Simulation summary

aqueous [Ni(C3H5O3)(H2O)4]⁺ ion, octahedral, triplet, ligand bound by 1 alcohol OH and 1 carboxyl O, protonated at coordinated alcohol O; ligand, in any protonation state: L-lactate by B3LYP-D4/C-PCM with no outer waters -> maximum harmonic vibrational wavenumber 3826 cm-1
Nb5Ga3 intermetallic in No. 140, r2SCAN-optimized geometry by LAK -> a-axis ρ₀λ figure of merit in the constant-mean-free-path approximation 31.8 ×10⁻¹⁶ Ω m², (ρ₀λ)_c, constant mean free path 13.8 ×10⁻¹⁶ Ω m², resistivity scaling figure of merit ρλ (constant-λ approximation, from orientation-averaged σ) 22.1 ×10⁻¹⁶ Ω m²
ZnO:Mg (layered hexagonal, planarity enforced, 25% of all cation sites, alternate (0001) planes doped), fully relaxed Zn36Mg12O48 supercell by PBEsol (remark: not checked against measurements) -> ΔE relative to wurtzite 71.6 meV per formula unit
NH/TiN(111) (1 ML, bulk-continuation N sites), Ti atom (in Cl3Ti; bonded to 3 Cl, and to 3 N of the surface) of the adsorbed product of the step N-H* + TiCl4 → N-TiCl3* + HCl, areal coverage of 1.08 per square nanometer by r2SCAN on r2SCAN+rVV10 geometries (remark: an idealized termination; the product may have lower forms) -> Bader atomic charge q(Ti) in the electronic ground state 2.04 e, Q_Bader of Ti (final state, incl. core-hole charge) 1.69 e, adsorbate Bader electron gain in the core-hole state (overstates charge transfer) 1.23
wurtzite Al0.75Sc0.25N with Y on 8.33% of the cation sites, (0001) film at 0% biaxial strain, one quasi-random Al32Sc12Y4N48 cell, uniform polarization reversal through the layered hexagonal structure by LDA (remark: the same calculation in r2SCAN+rVV10 missed its lab check; real films switch at far lower fields) -> intrinsic coercive field from the maximum slope of the switching path, forward 22.7 MV/cm, intrinsic coercive field from the maximum slope of the switching path, backward 21.3 MV/cm
dissociation of HfHF2⁻ into HfF2 and H⁻ in the gas phase by ωB97M-V//ωB97X-D3(BJ) (remark: not checked against measurements; the spin-orbit correction may lower a closed shell slightly too much) -> fragmentation energy at 0 K 2.99 eV
GaSb in F-43m, extrinsic stacking fault on (111) by LDA on r2SCAN geometries (remark: not checked against measurements) -> fault energy per unit area 44.4 mJ/m²
bare NiSi(010), in the setting Pnma, whose b is the shortest axis, Zn atom (in C2H5Zn; bonded to C, and to 2 Si and 2 Ni of the surface) of reacted ZnEt2 (split into C2H5Zn (on Ni and Si) and C2H5 (on Si)), coverage 0.44 per nm² by r2SCAN+rVV10 (remark: the thin slab distorts; the surface is metastable, as it has a lower form; other products may be lower) -> Zn–C bond length 2.06 angstrom, shortest Zn–Si bond length to the surface 2.37 angstrom, d_max(Zn–Si) to the surface 2.60 angstrom, shortest Zn–Ni bond length to the surface 2.46 angstrom, d_max(Zn–Ni) to the surface 2.81 angstrom, height along the surface normal, measured from the adsorbate-free slab's topmost heavy atom 1.1 angstrom
gas-phase abstraction Ru(C6H6)(chd) + H → Ru(cyclo[CH2CHCHCHCHCH])(C6H6) + H2, chd: 1,3-cyclohexadiene by transition-state theory with Eckart tunneling on ωB97M-V//ωB97X-D3(BJ) (remark: not checked against measurements) -> log10 k_HPL at 100 °C (k in cm³/molecule/s) -13.2, log10 k_HPL at 200 °C (k in cm³/molecule/s) -12.8, log10 k_HPL at 300 °C (k in cm³/molecule/s) -12.5, log10 k_HPL at 400 °C (k in cm³/molecule/s) -12.2
amorphous mixed oxide of indium, gallium and zinc in the atomic proportions 1:3:2, O atom (bonded to 2 In and 1 Ga; 3.47 Å from the defect) at interstitial H (charge +1; as a hydroxyl; nearest metals Ga at 2.4 Å, Ga at 2.5 Å, Ga at 2.5 Å, Ga at 2.7 Å and In at 3.2 Å) by HSE06 on r2SCAN geometries (remark: such values missed their lab check; a learned potential made the glass) -> ¹⁷O C_Q 4.33 MHz
ZnEt2 adsorbed on amorphous Si2N2O with 1.7 NH2, 3.4 OH and 3.4 NH per nm², adsorbed as the whole molecule, 0.85 per square nanometre by ωB97M-V//r2SCAN+rVV10 (remark: not checked against measurements; one small patch, and a learned potential made the glass; the surface is metastable, as it has a lower form) -> E_slab+ads − E_slab − E_ads,free -0.85 eV
amorphous In-Ga-Zn oxide (In:Ga:Zn = 3:2:1), In atom (neighbours O at 2.06, 2.08, 2.18 and 2.36 Å; H at 1.73 Å; nearest metal Zn at 2.93 Å; 1.73 Å from the defect) at an O vacancy holding two H (charge 0; as two H on metals; the missing O was bonded to 2 In and 1 Zn; nearest metals In at 2.0 Å, Zn at 2.3 Å, In at 2.4 Å, Ga at 2.8 Å and Ga at 3.4 Å) by r²SCAN (remark: not checked against measurements; a learned potential made the glass; with the core hole its sign may differ) -> initial-state indium 1s core-electron binding energy minus its mean value in the film without defects 0.01 eV, initial-state In 1s core-level shift (CLS) from the same atom's binding energy in the pristine structure 0.40 eV
a-HfO2 with a surface OH coverage of 6.7 per nm², reaction HfCl4 → HfCl3* + Cl* at a full inhibitor layer of aniline (bound by aniline + OH* → C6H6N* + H2O; 4.2 per nm²), 1.19 nm² supercell by HSE06-D3(BJ)//r2SCAN+rVV10 (remark: not checked against measurements; an unconfirmed saddle; one patch of a glass that a learned potential made; other bonds change too) -> ETS − E(separated reactants) 1.15 eV, reaction barrier from the adsorbed state 1.83 eV, increase in TS energy caused by the inhibitor, relative to the uninhibited surface, each at its best site 3.52 eV
Ir(CH2CHCH2)(CO)3* → Ir(CO)3* + CH2CHCH2* on Ir(211) by harmonic transition-state theory on RPBE//rev-vdW-DF2 (remark: it probably has a faster way to split) -> lg(k_fwd/s⁻¹) at 200 °C 10.0, lg(k_fwd/s⁻¹) at 300 °C 10.6, lg(k_fwd/s⁻¹) at 400 °C 11.0, base-10 logarithm of the per-site reverse rate constant in s⁻¹ at 300 °C and unit coverages -14.9, log10 of the fraction of gas-phase collisions with the surface that lead to reaction at 300 °C 0.0
WSi2 (tungsten silicide) in No. 139, point defect Al_Si, element-rich limits at μi = μi(pure element) or where a vacancy formation energy reaches zero, other compounds neglected by PBEsol on r2SCAN geometries (remark: not checked against measurements; may not be converged with the cell's size) -> dissolution energy of Al from bulk Al (W-rich) -0.52 eV, dissolution energy of Al from bulk Al (Si-rich) 0.15 eV
Rh in Fm-3m, in shear on (111) along [1-10], other stresses relaxed by r²SCAN -> volume strain εV under 1.4% applied shear strain 0.0 %, volume strain εV under 3.5% applied shear strain 0.1 %, volume strain εV under 7% applied shear strain 0.3 %, volume strain εV under 10.5% applied shear strain 0.6 %, volume strain εV under 12.2% applied shear strain 0.8 %, volume strain εV under 14% applied shear strain 1.0 %
(111)-oriented bixbyite In2O3 with a clean surface, reaction In* + 3 Hacac(g) → In vacancy holding 3 H + In(acac)3(g) at a top In atom (originally bonded to 5 O), 1.78 nm² surface cell by rev-vdW-DF2//r2SCAN+rVV10 (remark: r2SCAN+rVV10 missed its lab check on which materials etch) -> overall reaction energy, normalized per atom removed -0.76 eV
La3Os intermetallic in No. 62, geometry optimized at the r²SCAN level, axis convention c < a < b by r²SCAN -> a-axis ρ₀λ figure of merit in the constant-mean-free-path approximation 35.4 ×10⁻¹⁶ Ω m², ρλ along the b axis at constant λ 27.9 ×10⁻¹⁶ Ω m², (ρ₀λ)_c, constant mean free path 38.6 ×10⁻¹⁶ Ω m², resistivity scaling figure of merit ρλ (constant-λ approximation, from orientation-averaged σ) 33.3 ×10⁻¹⁶ Ω m²
solid C8H5F15Si (SMILES CC[Si](C(F)(F)C(F)(F)F)(C(F)(F)C(F)(F)F)C(F)(F)C(F)(F)F), molecular solid, SG P212121, 4 f.u./primitive cell by r2SCAN-D4//rev-vdW-DF2 (remark: the same calculation in rev-vdW-DF2 missed its lab check on differences between like compounds) -> ΔE_sub (static, no vibrations) 70.8 kJ/mol, latent heat of sublimation at 298 K, estimated by subtracting 2RT from the static energy 65.8 kJ/mol, dispersion component (D4) of the static energy of sublimation 45.3 kJ/mol
surface-bound MoN(CO) on (001)-oriented, Mo/N-terminated beta-phase Mo2N by RPBE//rev-vdW-DF2 (remark: the same calculation in rev-vdW-DF2 missed its lab check) -> formation energy w.r.t. Mo(s) + CH4(g) + H2O(g) + NH3(g) + H2(g) 2.83 eV
bare C54-TiSi2(001), reaction MoO2Cl2 → MoOCl2* + O* at a full inhibitor layer of butanal (bound by butanal → C4H7O* + H*; 3.8 per nm²), 1.57 nm² cell by rev-vdW-DF2//r2SCAN+rVV10 (remark: not checked against measurements; other bonds change too; the inhibitors move aside, over an unknown barrier; the slab has a lower form) -> reaction energy with the products still adsorbed, referenced to the separated reactants -2.14 eV
α-quartz SiO2 in No. 154, nearest-neighbor Cu_i–C_O pair, charge -1, C1 symmetry, atom: the defect's C, with 3 Si as neighbours by RPBE at r2SCAN's lattice -> Einstein frequency along the stiffest axis (all other atoms fixed) 1030 cm-1
one Ti atom on defect-free freestanding single-layer 1H-MoS2 by r2SCAN+rVV10 (remark: this method missed its lab check) -> saddle-point energy for permeation relative to the free atom -0.17 eV, saddle-point energy for Ti permeation through the sheet, relative to bulk Ti 4.71 eV
amorphous InGaZnO4 with 6.9 OH per nm², Cl atom (bonded to Ta; Cl-Ta 2.29 Å; one of 2 alike) of intact adsorbed TaCl5, coverage 0.86 per nm² by r2SCAN on r2SCAN+rVV10 geometries (remark: one small patch, and a learned potential made the glass; the surface is metastable, as it has a lower form; at best metastable, as a reacted form is lower; a bond of the surface opens) -> Bader atomic charge q(Cl) in the electronic ground state -0.52 e, Q_Bader of Cl (final state, incl. core-hole charge) 0.11 e, adsorbate Bader electron gain in the core-hole state (overstates charge transfer) 0.19, initial-state ΔBE(Cl 2p3/2) range across like atoms (max − min) 0.12 eV
interstitial H near the interface of amorphous HfO2 on amorphous In2O3, 0.9 Å into the amorphous HfO2 from interface 2, bonded to 1 O at charge +1, bonded to 2 In at charge -1, Fermi level at the VBM of amorphous In2O3, against H2 molecules by HISS (remark: one site in one model; not converged with the cell's size; not checked against measurements) -> formation energy of the defect with charge q = +1 -4.14 eV
gaseous SiHF3, name: trifluorosilane by r2SCAN-D4//ωB97X-D3(BJ) (remark: this method's mean absolute error is over its lab check's limit; the ion is at best metastable) -> adiabatic electron affinity (AEA) -0.56 eV
amorphous In-Ga-Zn oxide (In:Ga:Zn = 2:3:1), O atom (bonded to 2 Ga and 1 Zn; 2.70 Å from the defect) at an O vacancy holding two H (charge +2; as one H on metal and a hydroxyl; the missing O was bonded to 1 In and 2 Ga; nearest metals Ga at 2.0 Å, In at 2.0 Å, Ga at 2.5 Å, Zn at 3.5 Å and Ga at 3.5 Å) by LAK on r2SCAN geometries (remark: such values missed their lab check; a learned potential made the glass) -> ¹⁷O C_Q 4.47 MHz
oxygen interstitial (O_i) in amorphous Ga2O3, site optimized at q = 0 to a peroxide unit, with Ga neighbors 1.86 and 2.16 Å from one O and 1.90 and 2.16 Å from the other by HSE06 (remark: a learned potential made the glass; not checked against measurements, and a related check on crystals missed; a single hole may be bound too weakly; one site in one model) -> (0/−) defect level below the bottom of the conduction band 0.59 eV, (−/2−) defect level below the bottom of the conduction band 1.92 eV, (0/−) defect level above the top of the valence band 3.08 eV, (−/2−) defect level above the top of the valence band 1.75 eV
an As dangling bond (backed by one As, one Ga and one In) near the interface of Al2O3 on As-terminated In0.5Ga0.5As(001), 1.4 Å into the In0.5Ga0.5As from interface 2, the lower As-terminated (001) face of In0.5Ga0.5As against Al2O3, total charge 0, reaction: among the atoms of As• + HF, a step that breaks As-H and forms As-H by LC-ωPBE + transition-state theory with a kT/h prefactor (remark: one path at one site in one model; a more direct path may be much lower; the dangling bond's spin starts on another atom; more than one step, with one saddle converged; the products have a lower arrangement; not checked against measurements) -> decadic logarithm of the ZPVE-corrected rate constant of the reverse reaction in s⁻¹ at 125 °C -22.2, decadic logarithm of the ZPVE-corrected rate constant of the reverse reaction in s⁻¹ at 400 °C -7.6
dissociative electron ionisation of an isolated LuF3 molecule into LuF2⁺, atomic fluorine and 2 outgoing electrons by r2SCAN-D4//ωB97X-D3(BJ) (remark: not checked against measurements) -> 0 K thermochemical threshold energy 13.42 eV
gaseous ReF⁻, sextet, anion of: rhenium monofluoride by ωB97X-D3(BJ) -> Hirshfeld charge q(Re) -0.58 e, Hirshfeld charge q(F) -0.42 e, integrated spin density on the Re atom (Hirshfeld partitioning) 4.85, integrated spin density on the F atom (Hirshfeld partitioning) 0.15
aqueous cleavage of the Si-H bond of Si(SiH3)(CH3)(OH)-H (a cluster model of silicon with carbon) by OH⁻, extra explicit waters: 3, etchant: 1 M, mechanism: associative by LC-ωPBE-D3(BJ)/SMD//B3LYP-D4 (remark: this method missed its lab check) -> largest free energy barrier at 25 °C measured from the reactants or any preceding minimum 59.8 kJ/mol, common logarithm of the transition-state theory (TST) rate per bond per second in 1 molar etchant at 25 °C 2.3